DFT results

crystal, symmetry, method, result
TaWMn4, P-3m1, r2SCAN with spin–orbit coupling, magnetocrystalline anisotropy coefficient 7.29 MJ/m³; E_MAE 0.94 meV per magnetic atom
C18H20CuN6O8, P-1, r2SCAN+rVV10, energy above the convex hull 205 meV per atom; E_coh per atom 4.91 eV per atom; mass density 1.84 g/cm^3
Sr4In2N, I41/amd, r²SCAN, interband contribution to ε2 at 0.5 eV 5.4; interband contribution to ε2 at 0.75 eV 8.6; interband contribution to ε2 at 1 eV 9.6; interband contribution to ε2 at 1.25 eV 17; interband contribution to ε2 at 1.5 eV 18; interband contribution to ε2 at 2 eV 17
Pd5Al2Si, Pbam, r²SCAN, hyperbolic bandwidth 0.00 eV; average imaginary part of the interband relative permittivity (800–2500 nm) 45